When GdYCo4B4 in P4/mmm is calculated with DFT-r2SCAN, the modulus of rigidity (G) is 111 GPa and the Young modulus is 267 GPa.
We ran Boltzmann transport with scattering in proportion to the density of states (r²SCAN's bands fitted to HSE06's, with spin-orbit coupling) on Mg2Si in Fm-3m (temperature: 900, bands: hse06) and found that its S (undoped, T = 900 K, τ⁻¹ ∝ DOS) is -221 μV/K.